Simulation summary

[PET-MAD-S 1.6 (machine-learned potential)] Sc4C2SbAs (space group P-6m2), -1% biaxial strain in the (11-20) plane: energy relative to the unstrained cell = 1.727 meV/atom, mean in-plane stress, positive in tension = -1.705 GPa
[r²SCAN] wurtzite InN (space group P63mc), +3.38% shear strain between [1-100] and [11-20]: energy relative to the unstrained cell = 3.139 meV/atom, shear stress = 1.900 GPa
[SevenNet-l3i5 (machine-learned potential)] Ni5Ti (space group Cmmm), -0.75% biaxial strain parallel to (001): energy relative to the unstrained cell = 0.772 meV/atom, mean in-plane stress, positive in tension = -1.479 GPa
[PET-OMat-S (machine-learned potential)] FeLiNbSn (space group F-43m), +1% biaxial strain parallel to (001): energy relative to the unstrained cell = 2.285 meV/atom, mean in-plane stress, positive in tension = 2.471 GPa
[r²SCAN+rVV10] h-BN (space group P63/mmc), +1% uniaxial strain along [1-100]: energy relative to the unstrained cell = 2.300 meV/atom, uniaxial stress, positive in tension = 8.666 GPa
[GGA-PBEsol] Cd4SSe3TeZn (space group C2), +2.4% strain along the [010] axis, no transverse cell relaxation: energy relative to the unstrained cell = 2.964 meV/atom, uniaxial stress, positive in tension = 1.593 GPa
[PET-OMat-S+D3(BJ) (machine-learned potential)] HfSSe5Sn2 (space group P3m1), ε_[1-100] = +1.5%, uniaxial: energy relative to the unstrained cell = 1.732 meV/atom, uniaxial stress, positive in tension = 1.497 GPa
[r²SCAN] Al4C4Si (space group P6_3mc), ε_[0001] = -2%, uniaxial: energy relative to the unstrained cell = 5.804 meV/atom, uniaxial stress, positive in tension = -8.364 GPa
[r²SCAN+rVV10] Pb2ZnO2Cl2 (space group C2/m), +3% biaxial strain in the (001) plane: energy relative to the unstrained cell = 11.24 meV/atom, mean in-plane stress, positive in tension = 3.006 GPa
[PET-OMat-S (machine-learned potential)] Au2V (space group Cmcm), -4.5% strain along the [100] axis, no transverse cell relaxation (remark: doubtful): energy relative to the unstrained cell = 27.09 meV/atom, uniaxial stress, positive in tension = -12.68 GPa
[MS-PBEl] Ag6GeO8S (space group I4_1/amd), -1% biaxial strain parallel to (001): energy relative to the unstrained cell = 0.945 meV/atom, mean in-plane stress, positive in tension = -0.831 GPa
[PET-MAD-S 1.6 (machine-learned potential)] BaAgN (space group C2/c), +1.2% uniaxial strain along [010]: energy relative to the unstrained cell = 0.552 meV/atom, uniaxial stress, positive in tension = 0.686 GPa
[PET-OMat-S (machine-learned potential)] rhombohedral perovskite lanthanum cobaltate, +0.5% biaxial strain parallel to (0001): energy relative to the unstrained cell = 0.349 meV/atom, mean in-plane stress, positive in tension = 0.947 GPa
[rigid-ion Morse (force field)] Ba3Ge2O8Sr (space group Amm2), +4.5% [100]/[010] shear strain: energy relative to the unstrained cell = 3.222 meV/atom, shear stress = 1.615 GPa
[PET-OMat-S (machine-learned potential)] cupric chromate (space group Cmcm), ε_[100] = +0.8%, uniaxial: energy relative to the unstrained cell = 0.278 meV/atom, uniaxial stress, positive in tension = 0.932 GPa
[GGA-PBEsol] Ba2TlSbO6 (space group Fm-3m), -4.5% biaxial strain in the (001) plane: energy relative to the unstrained cell = 56.34 meV/atom, mean in-plane stress, positive in tension = -14.82 GPa
[GGA-PBEsol] Al2AsGaInSb3 (space group Pm), +2% biaxial strain parallel to (001): energy relative to the unstrained cell = 7.005 meV/atom, mean in-plane stress, positive in tension = 1.906 GPa
[MACE-MPA-0 (machine-learned potential)] PbGe9 (space group I-4m2), +1% biaxial strain in the (100) plane, other dimensions held: energy relative to the unstrained cell = 2.170 meV/atom, mean in-plane stress, positive in tension = 1.351 GPa
[GGA-PBEsol] CdO4SnZn (space group Pmma), ε_[001] = -3%, uniaxial: energy relative to the unstrained cell = 4.247 meV/atom, uniaxial stress, positive in tension = -3.375 GPa
[SevenNet-l3i5 (machine-learned potential)] BaGa4O7 (space group Pmn2_1), +1% biaxial strain parallel to (001): energy relative to the unstrained cell = 0.827 meV/atom, mean in-plane stress, positive in tension = 0.871 GPa
[rev-vdW-DF2] Bi2Sb4SeTe8 (space group P3m1), +4.5% [1-100]/[11-20] shear strain: energy relative to the unstrained cell = 5.489 meV/atom, shear stress = 1.184 GPa
[MACE-MPA-0 (machine-learned potential)] In2Si2O7 (space group C2/m), -3% biaxial strain in the (010) plane: energy relative to the unstrained cell = 16.56 meV/atom, mean in-plane stress, positive in tension = -7.173 GPa
[BEEF-vdW] As3BIn4Sb2 (space group R3m), (11-20)-plane biaxial strain: +1.5%, cell clamped out of plane: energy relative to the unstrained cell = 4.289 meV/atom, mean in-plane stress, positive in tension = 1.559 GPa
[r²SCAN] gamma-trigermanium tetranitride, -2.4% biaxial strain parallel to (110) (remark: doubtful: two programs disagree under PBEsol): energy relative to the unstrained cell = 22.88 meV/atom
[CHGNet 0.3.0 (machine-learned potential)] wurtzite CdSe (space group P63mc), +6.75% shear strain between [11-20] and [0001]: energy relative to the unstrained cell = 2.648 meV/atom, shear stress = 0.334 GPa
[GGA-PBEsol] Ag4Mg2Sr (space group I4/mmm), ε_[110] = +3%, uniaxial: energy relative to the unstrained cell = 4.130 meV/atom, uniaxial stress, positive in tension = 2.139 GPa
[vdW-DF2] BiSe3Sn (space group R-3), -0.8% biaxial strain parallel to (0001): energy relative to the unstrained cell = 0.878 meV/atom, mean in-plane stress, positive in tension = -0.518 GPa
[GGA-PBEsol] sodium octafluorotantalate (space group C2/c), -1% biaxial strain parallel to (100): energy relative to the unstrained cell = 0.899 meV/atom, mean in-plane stress, positive in tension = -0.729 GPa
[SCAN+rVV10] F8HfSn2 (space group C2/m), +1.5% biaxial strain parallel to (001) (remark: doubtful: it relaxed to a cell whose proportions differ from the given one's by over 8%): energy relative to the unstrained cell = 0.958 meV/atom, mean in-plane stress, positive in tension = 0.809 GPa
[PET-MAD-S 1.6 (machine-learned potential)] PdTa (space group P4/nmm), (001)-plane biaxial strain: +3%, cell clamped out of plane: energy relative to the unstrained cell = 38.23 meV/atom, mean in-plane stress, positive in tension = 11.57 GPa
[SevenNet-l3i5 (machine-learned potential)] HgPb3Se2Te2 (space group Cmmm), -1.2% biaxial strain in the (010) plane: energy relative to the unstrained cell = 3.353 meV/atom, mean in-plane stress, positive in tension = -1.474 GPa
[GGA-PBEsol] WMoS3Se, sheet, +2% uniaxial strain in its plane, at right angles to a shortest lattice vector: energy relative to the unstrained cell = 4.675 meV/atom, uniaxial stress, positive in tension = 2.533 N/m